| Compound | Space group | Functional | R(450 nm) [%] | R(550 nm) [%] | R(633 nm) [%] | R(650 nm) [%] |
|---|---|---|---|---|---|---|
| Ti2Co4GaGe | R-3m | r2SCAN | 60 | 56 | 49 | 48 |